Computed values

Formula; Case; Functional; Average Hf-O bond length to the surface before the kick [Å]; Bader partial charge on the recoil hafnium atom before it is kicked [e]; pre-recoil average Bader net charge of the oxygen atoms bonded to it [e]
bare monoclinic HfO2(-111); recoil ejection of Hf from the surface, kick 25° from the outward normal at a random open azimuth to the Hf atom, which has 6 Hf-O bonds to the surface and lies 0.91 Å below the highest atom, 1.31 nm² cell at 0 K; r2SCAN; 2.13; 2.60; -1.30